Computed values

Crystal & Symmetry & Case & Method & Remark & Result & observed \\
\hline
gas-phase dissociation AlH(vinyl)⁻ → Al(vinyl) + H⁻ & - & - & ωB97M-V//ωB97X-D3(BJ) & not checked against measurements & dissociation energy D_0 2.19 eV & - \\
N$_{2}$H$_{4}$(ad) on a Ru(0001) slab preloaded with 1.9 acac ligands per nm² & - & 1.59 nm² cell, acac: acetylacetonate & r2SCAN+rVV10//rev-vdW-DF2 & the same calculation in rev-vdW-DF2 missed its lab check on clean surfaces & adsorption energy ΔE$_{ads}$ (exothermic negative) -2.50 eV & - \\
β-silicon nitride & - & P–B complex (P$_{\mathrm{Si}}$–B$_{\mathrm{Si}}$), charge +1, spin 1/2, about C1 symmetry, nucleus: P with 4 N at 1.65 to 1.67 Å, part of the defect, 4.1 Å from the atom with the most spin & r2SCAN on HSE06 geometries & - & net unpaired spin inside the atomic Voronoi polyhedron -0.001 electrons & - \\
dehydrated amorphous SiO$_{2}$ with strained, exposed Si sites and 1.4 free OH/nm² & - & surface Si atom (bonded to 4 O, and to N of the adsorbate; 1.5 Å below the adsorbate-free surface's top heavy atom) beside intact adsorbed NEt3, coverage 0.69 × 10¹⁴ cm⁻² & r2SCAN+rVV10 & one small patch, and a learned potential made the glass; the surface is metastable, as it has a lower form & shortest Si–O bond 1.71 angstrom; max. Si-O bond distance 1.75 angstrom; Si–N bond length to the adsorbate 1.96 angstrom & - \\
amorphous InGaZnO4 & - & Ga atom (bonded to 5 O; to 4 O without the defect; 2.41 Å from the defect) at interstitial H (charge +1; as a hydroxyl; nearest metals Ga at 2.4 Å, In at 2.6 Å, Ga at 2.8 Å, Ga at 2.9 Å and Zn at 3.0 Å) & LAK on r2SCAN geometries & such values missed their lab check; a learned potential made the glass; includes a lasting rearrangement of the glass & ⁷¹Ga NMR quadrupolar coupling parameter C_Q 22.4 MHz & - \\
c-silicon & - & Ni substitutional, N↑ − N↓ equivalent to 1 μB at q = +1 and 0 μB at q = 0 & r²SCAN & the spin is unsure; this method missed its lab check & (0/+1) level relative to the valence band maximum 0.08 eV; (0/+1) level's depth below the conduction band minimum 0.69 eV & Si (Fd-3m): defect level above the valence band = 0.17 eV (single crystal, for Ni, donor, substitutional, DLTS), defect level above the valence band = 0.16 eV (for Ni, donor, (+/0), substitutional, activation enthalpy, DLTS) \\
Cl substituting for Sc at the coincidence interface of Al3Sc(111) with two sheets of graphene & - & one solute atom per 0.87 nm², matched at 3:16 surface cells, rotated by 30°, graphene strained by 1.8% and 1.8% & rev-vdW-DF2 & not checked against measurements; an idealized interface, with no sites tried inside the graphene; the solute relaxes over 1 Å off that site & solute segregation energy to the energetically preferred site from a substitutional site in bulk Al$_{3}$Sc (negative if bound) -2.23 eV & - \\
an adatom of O on free-standing monolayer SnSe (puckered) & - & - & HSE06 & the same atoms are lower as another defect; one charge is never the lowest in HSE06 (negative U); such values missed their lab check & (-1/0) level relative to the valence band maximum 1.30 eV; (-1/0) level's depth below the conduction band minimum 0.30 eV; absolute (0/-1) transition level (vacuum level = 0) -3.47 eV & - \\
hydroxylated monoclinic HfO2(-111), with 2.3 terminal OH and 2.3 bridging OH per nm² & - & C atom (in C5H13O2Si; bonded to 2 H and 2 C) of the adsorbed product of the step O-H* + Si(nPr)(OMe)3 → O-Si(nPr)(OMe)2* + MeOH, coverage 0.76 per nm² & HSE06 ΔSCF on r2SCAN+rVV10 geometries & not checked against measurements; the product may have lower forms & core-level C 1s binding-energy shift (relative to C bonded to 2 H and 2 C in gaseous Si(nPr)(OMe)3) -0.86 eV & - \\
gaseous MoO(OtBu)4 & - & - & PBE0-D3(BJ) & - & d$_{min}$(Mo-O), central atom to ligand 1.665 angstrom; longest center-to-ligand Mo-O distance 1.888 angstrom; partial charge on the central Mo from IAO population analysis 1.88 e; net atomic charge of the central molybdenum atom by Bader partitioning 2.85 e & - \\
CHOH on Cl-precovered Mo(110) (5.3 Cl/nm²) & - & lateral cell area: 1.12 nm² & RPBE//rev-vdW-DF2 & the same calculation in rev-vdW-DF2 missed its lab check on clean surfaces & E$_{f}$ [CH$_{4}$(g)/H$_{2}$O(g)/H$_{2}$(g) reference] 2.18 eV & - \\
Mo$_{3}$Si (trimolybdenum silicide) & Pm$\bar{3}$n, No. 223 & - & PBEsol + non-self-consistent spin-orbit coupling on rescaled r2SCAN geometries & not checked against measurements & bulk Sharvin conductance per unit area in the [1$\bar{1}$0] direction at room temperature 0.763 ×10¹⁵ S/m² & - \\